Calculated properties

CH3CH2I* → CH3CHI* + H* on Ir(111) with 2.5 Me-amd per nm², 1.61 nm² cell, Me-amd: N,N'-dimethylacetamidinate | RPBE//rev-vdW-DF2 (remark: the reactant is unbound in this method, so this means little) | activation barrier from the adsorbed reactant 1.75 eV
H2O2* → OOH* + H* on Rh(111) precovered with 11.9 O/nm², cell cross-section 1.01 nm^2 | rev-vdW-DF2 (remark: this method missed its lab check on clean surfaces' barriers) | activation barrier from the adsorbed reactant 1.11 eV | energy of the transition state relative to the gas-phase reactant 0.46 eV